Simulation summary

HISS predicts that a (010)-oriented surface of Cu2Pd2Ba3 (C2/m) (6.6 Å film) has a calculated band gap E_g of 0.0 eV.
HSE06 gives Pt9TiSc2 (P4/mmm) a DOS near E_F (about ±0.4 eV) of 0.424 states/eV per atom.
OFR2 gives tellurium on the arsenic site in Co3AsO8 (R-3m) (1 in 4) a DOS near E_F (about ±0.4 eV) of 0.648 states/eV per atom, a degree of spin polarisation around E_F of -47.96 %, a total magnetization of the cell of 6.999 μB and a largest on-site spin moment of 0.487 μB.
HSE06 gives the neutral aluminum vacancy in Al2In3N5 (Imm2) (30-atom cell, from the pure elements) (remark: doubtful: it includes the strain energy of another functional's geometry) an energy of formation of 9.3 eV.